ethylenediamine-assisted hydrolysis of the Si–O bond in Si(OSiH$_3$)F$_2$-OSiH$_3$ (SiO$_2$ cluster model) in aqueous solution, extra explicit waters: 3, etchant: 1 M, mechanism: associative, path: alternative to the lowest found by ωB97M-V/C-PCM//B3LYP-D4 (remark: this method missed its lab check) => Δ‡G at 25 °C (greatest increase from the reactants or any preceding local minimum) 52.6 kJ mol⁻¹
aqueous oxidation of the Si-Si bond of Si(OH)3-SiH3 (a cluster model of silicon) by H2O2 with F⁻, 3 further explicit waters, etchant at 1 mol/L, its parts already together, an alternative to the lowest path found, multistep oxidation by PBE0-D3(BJ)/SMD//B3LYP-D4 (remark: this method missed its lab check) => Δ‡G at 25 °C (greatest increase from the reactants or any preceding local minimum) 68.8 kJ mol⁻¹
the aqueous cleavage of the Si-N bond of Si(OH)3-NHSi(OH)3 (a cluster model of silicon nitride) by HF2⁻, 3 further explicit waters, etchant at 1 mol/L, associative path by r2SCAN-D4/SMD//B3LYP-D4 (remark: this method missed its lab check; ωB97M-V's Si-N barriers are far below those from measured etch rates) => Δ‡G at 25 °C (greatest increase from the reactants or any preceding local minimum) 42.8 kJ mol⁻¹, log10 of the reaction rate per bond in 1/s from the Eyring equation at 25 °C with 1 M etchant 5.3
the aqueous oxidation of the Ga-As bond of Ga(OH)2(H2O)-AsH2 (a cluster model of GaAs) by H2O2, 3 further explicit waters, etchant at 1 mol/L, an alternative to the lowest path found, multistep oxidation by DLPNO-CCSD(T)/CBS//B3LYP-D4 plus ωB97M-V/SMD solvation (remark: this method missed its lab check; the metal has fewer neighbors than in many solids, so may react far more easily than its film; the metal may hold too few waters; ωB97M-V's barriers on metals are below measured ones) => Δ‡G at 25 °C (greatest increase from the reactants or any preceding local minimum) 96.1 kJ mol⁻¹
GeH$_2$(GeH$_3$)-GeH$_3$ + H$_2$SO$_5$ reaction in water (Ge–Ge bond oxidation, Ge cluster model), 1 mol dm⁻³ preassociated etchant, 3 further water molecules treated explicitly, oxidation in one elementary step by PBE0-D3(BJ)/SMD//B3LYP-D4 (remark: this method missed its lab check; B3LYP-D4 and ωB97M-V disagree, so the saddle may be misplaced; ωB97M-V's barriers for Ge and SiGe are far above those from measured etch rates) => Δ‡G at 25 °C (greatest increase from the reactants or any preceding local minimum) 118.2 kJ mol⁻¹, log₁₀(k$_{TST}$/s⁻¹) per bond (25 °C, [preassociated etchant] = 1 M) -7.9
the aqueous cleavage of the Si-N bond of Si(NH2)2F-NHSiH3 (a cluster model of silicon nitride) by HF2⁻, 3 further explicit waters, etchant at 1 mol/L, an alternative to the lowest path found, associative path by ωB97M-V/C-PCM//B3LYP-D4 (remark: this method missed its lab check; ωB97M-V's Si-N barriers are far below those from measured etch rates) => Δ‡G at 25 °C (greatest increase from the reactants or any preceding local minimum) 60.5 kJ mol⁻¹
aqueous cleavage of the Ge-O bond of GeH2(GeH3)-OH (a cluster model of germanium) by F⁻, extra explicit waters: 3, etchant: 1 M, mechanism: associative, path: alternative to the lowest found by LC-ωPBE-D3(BJ)/SMD//B3LYP-D4 (remark: this method missed its lab check; rough, as a constrained structure stands in for a saddle) => Δ‡G at 25 °C (greatest increase from the reactants or any preceding local minimum) 89.0 kJ mol⁻¹
aqueous cleavage of the Hf-O bond of Hf(OH)3-OTi(OH)3 (a cluster model of doped or mixed HfO2) by HF with H3O⁺, 3 more waters included explicitly, 1 mol dm⁻³ etchant with its components already associated, metal first takes up the new ligand by LC-ωPBE-D3(BJ)/SMD//B3LYP-D4 (remark: this method missed its lab check; rough, as its top isn't a saddle; the metal has fewer neighbors than in many solids, so may react far more easily than its film; the metal may hold too few waters; ωB97M-V's barriers on metals are below measured ones; forms with a further bridge, which can be much lower, were left out) => Δ‡G at 25 °C (greatest increase from the reactants or any preceding local minimum) 67.9 kJ mol⁻¹, log₁₀(k$_{TST}$/s⁻¹) per bond (25 °C, [preassociated etchant] = 1 M) 0.9
cleavage of the Si–N bond of the silicon nitride cluster model Si(NH$_2$)F$_2$-N(SiH$_3$)$_2$ by HF in aqueous solution, 3 additional explicit water molecules, 1 M etchant, associative mechanism by r2SCAN-D4/SMD//B3LYP-D4 (remark: this method missed its lab check; ωB97M-V's Si-N barriers are far below those from measured etch rates) => Δ‡G at 25 °C (greatest increase from the reactants or any preceding local minimum) 30.8 kJ mol⁻¹, log10 of the reaction rate per bond in 1/s from the Eyring equation at 25 °C with 1 M etchant 7.4
NH$_3$-induced splitting of SiH$_2$(GeH$_3$)-GeH$_3$ (SiGe model cluster) at its Si–Ge bond under aqueous conditions, adduct-free direct pathway, 1 M etchant, 3 added explicit waters by ωB97M-V/SMD//B3LYP-D4 (remark: this method missed its lab check; ωB97M-V's barriers for Ge and SiGe are far above those from measured etch rates) => Δ‡G at 25 °C (greatest increase from the reactants or any preceding local minimum) 124.9 kJ mol⁻¹, log10 of the reaction rate per bond in 1/s from the Eyring equation at 25 °C with 1 M etchant -9.1, per-bond log_10(k$_{TST}$/L mol⁻¹ s⁻¹) at 25 °C in the dilute limit -9.1
the aqueous cleavage of the Si-Si bond of SiH3-SiH3 (a cluster model of silicon) by HF, 3 further explicit waters, etchant at 1 mol/L, an alternative to the lowest path found, direct path with no adduct by ωB97M-V/C-PCM//B3LYP-D4 (remark: this method missed its lab check) => Δ‡G at 25 °C (greatest increase from the reactants or any preceding local minimum) 120.7 kJ mol⁻¹
aqueous cleavage of the Si-O bond of Si(CH3)3-OSi(OH)3 (a cluster model of a silylated oxide or low-k film) by water (helped by HF), adduct-free direct pathway, 1 M etchant, 3 added explicit waters by ωB97M-V/SMD//B3LYP-D4 (remark: this method missed its lab check) => Δ‡G at 25 °C (greatest increase from the reactants or any preceding local minimum) 103.8 kJ mol⁻¹, log10 of the reaction rate per bond in 1/s from the Eyring equation at 25 °C with 1 M etchant -5.4, per-bond log_10(k$_{TST}$/L mol⁻¹ s⁻¹) at 25 °C in the dilute limit -5.4
Si–Si bond breaking by HF attack on SiH$_2$(OH)-SiH$_2$SiH$_3$ in water (cluster model for Si), extra explicit waters: 3, etchant: 1 M, mechanism: associative, path: alternative to the lowest found by DLPNO-CCSD(T)/CBS//B3LYP-D4 plus ωB97M-V/SMD solvation (remark: this method missed its lab check) => Δ‡G at 25 °C (greatest increase from the reactants or any preceding local minimum) 86.9 kJ mol⁻¹
HF-induced splitting of Si(OH)$_3$-GeH$_3$ (SiGe model cluster) at its Si–Ge bond under aqueous conditions, 3 additional explicit water molecules, 1 M etchant, associative mechanism by ωB97M-V/C-PCM//B3LYP-D4 (remark: this method missed its lab check; ωB97M-V's barriers for Ge and SiGe are far above those from measured etch rates) => Δ‡G at 25 °C (greatest increase from the reactants or any preceding local minimum) 63.1 kJ mol⁻¹, log10 of the reaction rate per bond in 1/s from the Eyring equation at 25 °C with 1 M etchant 1.7
the aqueous cleavage of the Si-N bond of Si(NHSiH3)(NH2)2-NHSiH3 (a cluster model of silicon nitride) by water, 3 further explicit waters, in pure water, associative path by ωB97M-V/C-PCM//B3LYP-D4 (remark: this method missed its lab check; ωB97M-V's Si-N barriers are far below those from measured etch rates) => Δ‡G at 25 °C (greatest increase from the reactants or any preceding local minimum) 84.6 kJ mol⁻¹, lg(k/s⁻¹) per bond from Eyring theory in pure H2O at 25 °C -2.0
aqueous cleavage of the Si-O bond of Si(OH)-O at a bridgehead of the cage Si(OSiH2O)3SiH (a cluster model of SiO2) by water, 3 additional explicit water molecules, pure water, associative mechanism by ωB97M-V/C-PCM//B3LYP-D4 (remark: this method missed its lab check) => Δ‡G at 25 °C (greatest increase from the reactants or any preceding local minimum) 104.6 kJ mol⁻¹, lg(k/s⁻¹) per bond from Eyring theory in pure H2O at 25 °C -5.5
silicon–carbon bond scission by the HF$_2$⁻ ion in water for SiC or SiCO modeled as the cluster Si(OH)$_3$-CH$_2$SiH$_3$, no further explicit waters, etchant at 1 mol/L, associative path by ωB97M-V/SMD//B3LYP-D4 (remark: this method missed its lab check; B3LYP-D4 and ωB97M-V disagree, so the saddle may be misplaced; with so few waters the separated reactants lie too high, so the etchant seems too reactive) => Δ‡G at 25 °C (greatest increase from the reactants or any preceding local minimum) 121.5 kJ mol⁻¹, log10 of the reaction rate per bond in 1/s from the Eyring equation at 25 °C with 1 M etchant -8.5, per-bond log_10(k$_{TST}$/L mol⁻¹ s⁻¹) at 25 °C in the dilute limit -8.0
Ga-N bond oxidation in an aqueous medium with H$_2$O$_2$ as the oxidizing agent (GaN represented by a GaCl$_2$(H$_2$O)-NH$_2$ cluster), stepwise oxidation mechanism, 3 additional explicit waters, etchant concentration 1 mol/L by r2SCAN-D4/SMD//B3LYP-D4 (remark: this method missed its lab check; the metal has fewer neighbors than in many solids, so may react far more easily than its film; the metal may hold too few waters; ωB97M-V's barriers on metals are below measured ones) => Δ‡G at 25 °C (greatest increase from the reactants or any preceding local minimum) 117.4 kJ mol⁻¹, log10 of the reaction rate per bond in 1/s from the Eyring equation at 25 °C with 1 M etchant -7.8
aqueous cleavage of the P-O bond of [PH(O)(OH)-OPH(O)2]⁻ by water, microsolvated by 3 additional waters, in pure water, direct adduct-free channel by r2SCAN-D4/SMD//B3LYP-D4 (remark: this method missed its lab check) => Δ‡G at 25 °C (greatest increase from the reactants or any preceding local minimum) 99.2 kJ mol⁻¹, lg(k/s⁻¹) per bond from Eyring theory in pure H2O at 25 °C -4.6
breaking of the germanium-germanium bond in Ge(GeH$_3$)$_3$-GeH$_3$ (a molecular model of germanium) by the OH⁻ ion in water, adduct-free direct pathway, 1 M etchant, 3 added explicit waters by PBE0-D3(BJ)/SMD//B3LYP-D4 (remark: this method missed its lab check; ωB97M-V's barriers for Ge and SiGe are far above those from measured etch rates) => Δ‡G at 25 °C (greatest increase from the reactants or any preceding local minimum) 118.8 kJ mol⁻¹, log10 of the reaction rate per bond in 1/s from the Eyring equation at 25 °C with 1 M etchant -8.0
the aqueous cleavage of the Si-Si bond of SiH2(SiH3)-SiH3 (a cluster model of silicon) by HF with HCl, 3 further explicit waters, etchant at 1 mol/L, its parts already together, direct path with no adduct by r2SCAN-D4/SMD//B3LYP-D4 (remark: this method missed its lab check) => Δ‡G at 25 °C (greatest increase from the reactants or any preceding local minimum) 133.1 kJ mol⁻¹, log₁₀(k$_{TST}$/s⁻¹) per bond (25 °C, [preassociated etchant] = 1 M) -10.5
Si-O bond breaking by H$_2$SO$_4$ in the water-solvated Si(CH$_3$)(OH)$_2$-OSiH$_3$ cluster model of a low-permittivity organosilicate, 3 more waters included explicitly, 1 mol dm⁻³ etchant with its components already associated, proceeds associatively by ωB97M-V/SMD//B3LYP-D4 (remark: this method missed its lab check) => Δ‡G at 25 °C (greatest increase from the reactants or any preceding local minimum) 81.3 kJ mol⁻¹, log₁₀(k$_{TST}$/s⁻¹) per bond (25 °C, [preassociated etchant] = 1 M) -1.5
Si–Si scission by OH⁻(aq) at Si(OH)-Si in the Si(100) cluster model (dimer backbond, H-terminated Si9 cage), 3 additional explicit water molecules, 1 M etchant, associative mechanism by ωB97M-V/SMD//B3LYP-D4 (remark: this method missed its lab check) => Δ‡G at 25 °C (greatest increase from the reactants or any preceding local minimum) 51.8 kJ mol⁻¹, log10 of the reaction rate per bond in 1/s from the Eyring equation at 25 °C with 1 M etchant 3.7, per-bond log_10(k$_{TST}$/L mol⁻¹ s⁻¹) at 25 °C in the dilute limit 6.8
the aqueous cleavage of the Si-Si bond of Si(SiH3)2(OH)-SiH3 (a cluster model of silicon) by OH⁻ with N(CH3)4⁺, 3 further explicit waters, etchant at 1 mol/L, its parts already together, associative path by ωB97M-V/C-PCM//B3LYP-D4 (remark: this method missed its lab check) => Δ‡G at 25 °C (greatest increase from the reactants or any preceding local minimum) 48.0 kJ mol⁻¹, log₁₀(k$_{TST}$/s⁻¹) per bond (25 °C, [preassociated etchant] = 1 M) 4.4